Calculated properties

With RPBE + harmonic transition-state theory on rescaled rev-vdW-DF2 geometries and vibrations, we obtain for inward B diffusion at Ru(10$\bar{1}$1) (B at 1.5 at./nm², from its strongest binding site on the surface to its strongest within 2.15 Å below it) (remark: not checked against measurements) a log₁₀ k (T = 200 °C, k in s⁻¹) of -5.7, a log₁₀ k (T = 300 °C, k in s⁻¹) of -2.4 and a log₁₀ k (T = 400 °C, k in s⁻¹) of 0.0.
Calculations on the reaction Nb-O + H2 → Nb-H + H-O of one molecule with one Nb-O bond in Nb$_2$O$_5$ glass (attack on Nb bonded to 6 O, cleaving one typical 2 Å bond to O that bridges 2 Nb at 163°) with transition-state theory on r²SCAN+rVV10 (remark: not checked against measurements; a learned potential made the glass; the search is unsure in glasses with a metal; reducing the cations instead may be far more favourable; rough, as the saddle's unstable mode wasn't resolved; the attacked bond doesn't fully break; a higher saddle may lie on the way; no tunnelling or back reaction) yield a decadic logarithm of the rate coefficient in s⁻¹ for a molecule in the site neighbouring the bond at 400 °C of 2.4, a log10 per-bond rate (s⁻¹, equilibrated with 1 bar of gas, 400 °C) of -7.6, a decadic logarithm of the rate coefficient in s⁻¹ for a molecule in the site neighbouring the bond at 900 °C of 6.3 and a log10 per-bond rate (s⁻¹, equilibrated with 1 bar of gas, 900 °C) of -1.9.